Computed values

Formula & Symmetry & Case & Functional & Remark & Result \\
\hline
SrPt2As2 & P4/nmm & - & optB88-vdW & - & E_f -0.76 eV per atom \\
In2SeS & - & two-dimensional (2D) nanosheet & PBE+D3 & doubtful & VBM depth below vacuum 6.25 eV \\